Computed values

formula & case & theory & net spin on the atom (in its Voronoi cell) [electrons] \\
\hline
4H-SiC & nitrogen replacing carbon adjacent to a vacancy on the silicon sublattice (N$_\text{C}$–V$_\text{Si}$), 4H polytype, charge -1, spin 1, on the hexagonal site of C and the quasi-cubic site of Si, about Cs symmetry, nucleus: C with 3 Si at 1.82 to 1.84 Å, with the most spin, mean of 2 alike & r²SCAN on HSE06 geometries & 0.551 \\
Si & iridium interstitial (Ir$_\text{i}$), charge 0, spin 1/2, about Cs symmetry, nucleus: Si with 1 Ir at 2.33 Å and 4 Si at 2.33 to 2.60 Å, with the most spin & r²SCAN on HSE06 geometries & 0.186 \\